{"formula": "interstitial hydrogen in amorphous indium gallium zinc oxide (In:Ga:Zn = 1:1:4)", "case": "156-atom sample no. 4", "xc": "HISS + transition-state theory with r2SCAN prefactors", "remark": "a learned potential made the glass; the activation energy is too high, to judge by measurements", "log10 of the defect diffusion coefficient in cm²/s for charge state +1 at 100 °C": -16.4, "log10 of the defect diffusion coefficient in cm²/s for charge state +1 at 200 °C": -13.2, "log10 of the defect diffusion coefficient in cm²/s for charge state +1 at 300 °C": -11.2, "log10 of the defect diffusion coefficient in cm²/s for charge state +1 at 400 °C": -9.8}
{"formula": "wet-chemical oxidation of the silicon–germanium bond in SiF3–Ge(GeH3)3 (SiGe cluster model) by aqueous peracetic acid", "case": "3 further explicit waters, etchant at 1 mol/L, multistep oxidation", "xc": "ωB97M-V/SMD//B3LYP-D4", "remark": "this method missed its lab check; ωB97M-V's barriers for Ge and SiGe are far above those from measured etch rates", "ΔE‡_elec(gas) contribution to ΔG‡ (25 °C) [kJ/mol]": 60.9, "continuum solvation component of the Gibbs free energy barrier at 25 °C [kJ/mol]": -76.0, "vibrational zero-point term in the activation Gibbs energy at T = 25 °C [kJ/mol]": 5.7, "thermal enthalpy correction to ΔG‡ (excluding ZPE) at 25 °C [kJ/mol]": -4.1, "−TΔS‡ at 25 °C [kJ/mol]": 67.1}
{"formula": "monoclinic BiSbTe3", "sg": "P2/m, monoclinic", "case": "Cr interstitial (Cr_i), an ordered alloy", "xc": "HSE06", "remark": "a lower state may be missing; a charge may not be stable; a further charge may be stable; this method missed its lab check", "q_max (stable charge states) [e]": 3}
{"formula": "zinc-blende InP", "sg": "F-43m", "case": "Tc on In's site, charge 0, atom: In with 4 P at 2.56 to 2.60 Å, 4.1 Å from the defect", "xc": "r2SCAN ΔSCF", "remark": "such values missed their lab check, which had only other elements; one k-point can split like atoms by about 0.3 eV", "binding-energy shift of the In 3d photoemission peak from its position in the defect-free material [eV]": -0.11, "initial-state component of the indium 3d XPS chemical shift, referenced to the defect-free host [eV]": -0.03, "ΔEB(In 3d) due to final-state effects (vs. the pristine host) [eV]": -0.08}
{"formula": "a CuInP2S6-type monolayer of CuYP2Se6", "case": "relaxed from a polar start, dipole pointing up", "xc": "PBEsol", "remark": "the same calculation in r2SCAN+rVV10 missed its lab check; another form is lower than the polar one", "height of the mobile cation above the mid-plane of the layer [Å]": 1.084}
{"formula": "Al(iPr-amd)Cl2 adsorbed on Al-terminated Ni2Al3(10-11)", "case": "iPr-amd: N,N'-diisopropylacetamidinate", "xc": "detailed balance with unit sticking on optB88-vdW//rev-vdW-DF2", "remark": "the same calculation in rev-vdW-DF2 missed its lab check on binding energies; some starts fell apart, so it may be short-lived", "lg(k_des/s⁻¹) at T = 200 °C": 1.0, "lg(k_des/s⁻¹) at T = 300 °C": 4.5, "lg(k_des/s⁻¹) at T = 400 °C": 6.9}
{"formula": "cubic MgO", "sg": "Fm-3m, cubic", "case": "substitutional Re on the Mg site (ReMg), in its lowest form at each charge", "xc": "DD-r2SCAN", "remark": "not checked against measurements", "relaxation volume of the defect with charge +1, electron chemical potential at the VBM [Å3]": 3.8, "V_rel (q = +1, EF = CBM) [Å3]": 14.2}
{"formula": "reaction Pt(CH3)2(Cp)* → Pt(CH3)(Cp)* + CH3* on Pt(111)", "xc": "rev-vdW-DF2", "remark": "this method missed its lab check; an adsorbate's ring lies on the surface, and has nearly left its metal", "transition-state energy relative to the adsorbed reactant [eV]": 0.58}